First-principles data

According to PBEsol, a (010)-oriented ordered Cd0.2Zn0.8S0.8Te0.2 surface (space group R3m, No. 160) (thickness t = 4.0 Å) has an electron affinity of 3.20 eV.
At the LDA level, a free-standing 2D crystal of HfSeTe (space group P3m1, No. 156) (3-layer slab) (remark: doubtful) shows a work function of 5.05 eV.
At the r²SCAN level, a sheet of r-BN (space group R3m) (3 layers) (remark: doubtful) shows an ionization potential of 5.85 eV.
At the PBEsol level, ordered Na0.5Li0.5Ba3N (space group P-6m2, No. 187) shows a volume of 40.4 Å³ per atom.
At the HSE06@PBE level, a (010)-oriented In2AlP3 surface (space group Cc, No. 9) (thickness t = 3.5 Å) shows an electron affinity of 3.09 eV.
According to PBEsol, a neutral Al vacancy defect in ScInAlN3 (space group P3m1, No. 156) (supercell size: 24 atoms, reference: pure elements) (remark: doubtful: it includes the strain energy of another functional's geometry) has a formation energy of 7.53 eV.
According to r²SCAN, a Ga-for-Si substitution (site 5 of 5) in Si5C3Ge2 (space group Cm, No. 8) (x_Ga = 10%) (remark: doubtful) has a mean distance from the doped site to its nearest neighbour of 1.981 Å.
According to PET-OMAD-S (machine-learned potential), ordered Cd0.4Hg0.4Zn0.2Te (space group R3m, No. 160) (remark: without LO-TO splitting) has a highest zone-center phonon frequency of 181 cm⁻¹.
At the PBEsol level, a (11-20)-oriented L11 NiCu surface (space group R-3m, No. 166) (thickness t = 7.4 Å) shows a density of states within about 0.2 eV of the Fermi level of 1.049 states/eV per atom, a spin polarisation near the Fermi level of -58.34 % and a largest spin moment on one atom of 0.523 μB.
According to PBE, GeSi4C (space group Cm, No. 8) has a density of states within about 0.2 eV of the Fermi level of 0.068 states/eV per atom.
At the PBEsol level, Bi2O2Te (space group I4/mmm) shows a density of states at the Fermi level of 0.038 states/eV per atom.
According to PW91, a (11-20)-oriented InBNP surface (space group P3m1, No. 156) (thickness t = 5.1 Å) (remark: doubtful: it includes the strain energy of another functional's geometry) has a surface energy of 0.76 J/m².